Simulation summary

SiO2 on Si(111), O vacancy (charge 0; 2.2 Å into the amorphous SiO2 from the interface; nearest its centre are Si at 1.3 Å, Si at 1.4 Å and O at 2.2 Å) in a stack
functional: PBEsol on HSE06 geometries
remark: atoms' shifts narrowly missed their lab check; one small model of the interface
defect-induced initial-state O 1s binding-energy shift averaged over 2 atoms 2.6 Å from the defect center: -0.09 eV
initial-state O 1s binding energy shift due to the defect, for a single atom 2.7 Å from the defect centre: 0.12 eV
initial-state ΔBE(Si 2p) due to the defect (single atom, lower ΔBE of 2 site types 3.2 Å from defect center): -0.10 eV
defect-induced initial-state Si 2p binding-energy shift for one atom 3.2 Å from the defect center (higher-valued of 2 site types at that distance): 0.06 eV
initial-state O 1s binding energy shift due to the defect, for a single atom 3.3 Å from the defect centre: 0.00 eV
initial-state Si 2p binding energy shift due to the defect, for a single atom 3.4 Å from the defect centre: 0.01 eV

amorphous multicomponent oxide with In, Ga and Zn cations in a mole ratio of 4:2:3, O atom (bonded to 3 In; 2.68 Å from the defect) at interstitial H (charge -1; as H on metal; nearest metals Zn at 1.6 Å, Zn at 2.0 Å, Ga at 2.5 Å, In at 3.2 Å and In at 3.2 Å)
functional: r²SCAN
remark: such values missed their lab check; a learned potential made the glass; usually not the lowest form at this charge
¹⁷O QCC (C_Q): 6.71 MHz
η_Q: 0.12

low-density a-InGaZnO₄ (ρ = 5.53 g/cm³), In atom (with a share of the trapped electrons; neighbours O at 2.07 and 2.21 Å; nearest metal Ga at 2.78 Å; 3.59 Å from the defect) at interstitial H (charge -1; as a hydroxyl; nearest metals In at 2.6 Å, Ga at 2.6 Å, Ga at 3.1 Å, In at 3.3 Å and Ga at 3.4 Å)
functional: r²SCAN
remark: a learned potential made the glass; metals trap two of the electrons, and in HSE06 such forms are almost never as stable as charge +1
change in atomic-sphere s occupancy Δn_s (same atom, with the defect minus without): 0.29

BaRu₂Ge₂ (space group Fddd, no. 70), r²SCAN geometry, a < b < c setting
functional: r²SCAN + Boltzmann transport with a constant relaxation time
remark: this method missed its lab check on Hall coefficients for a constant mean free path; the mean Hall coefficient's sign depends on the scattering that is assumed; so anisotropic that a polycrystal's value can lie far from the mean
low-field ordinary Hall constant at 295 K for a field applied along the a direction (positive if hole-like): 14.5 ×10⁻¹⁰ m³/C
weak-field ordinary Hall coefficient at 295 K with the magnetic field along the b axis: -7.32 ×10⁻¹⁰ m³/C
R_H (ordinary, B → 0, B ∥ c, T = 295 K, negative if electron-like): -28.8 ×10⁻¹⁰ m³/C
orientationally averaged weak-field ordinary Hall coefficient at 295 K: -7.19 ×10⁻¹⁰ m³/C

monoclinic hafnium oxide, gold on the hafnium site (Au(Hf)), charge -3, atom: O with 3 Hf at 2.04 to 2.15 Å, 2.4 Å from the defect
functional: r²SCAN ΔSCF
remark: such values missed their lab check
O 1s binding energy shift with respect to the corresponding site in the pristine bulk: -1.36 eV
O 1s core-level binding energy shift relative to the average over O sites in the perfect crystal: -1.11 eV
O 1s BE shift due to initial-state effects, relative to the same lattice site in the pristine bulk: -1.32 eV
screening contribution to the O 1s binding-energy shift with respect to the corresponding site in the pristine crystal: -0.04 eV

B-doped Si₃Ge (P-4m2, 1.5×10²¹ cm⁻³, 4.17% of Si sites substituted), ordered alloy, periodic array of neutral dopants, site beside 4 Si, at the undoped r2SCAN lattice, site symmetry -42m, no spin-orbit coupling
functional: r²SCAN
remark: not checked against measurements; another form is close in energy, and other methods may prefer it
number of delocalised holes introduced per dopant: 1

aqueous cleavage of the Si-O bond of Si(OH)2-O in the ring Si(OH)2O(SiH2O) (a cluster model of strained SiO2) by acid hydrolysis with H3O⁺, with 3 extra explicit water molecules and 1 M etchant, via an associative route
functional: ωB97M-V/C-PCM//B3LYP-D4
remark: this method missed its lab check; the change with temperature is unreliable; probably too high, as the hydronium must stay beside the bond
log10 of the per-bond transition state theory rate in s⁻¹ at 80 °C in 1 M etchant: 3.2
log10 of the per-bond transition state theory rate in s⁻¹ at 160 °C in 1 M etchant: 3.0

free-standing monolayer 2H-WSe₂ with V replacing W beside a missing Se atom
functional: rev-vdW-DF2
remark: a carrier spreads over the cell; not checked against measurements
formation energy when neutral (from bcc V, bcc W and solid Se): 2.48 eV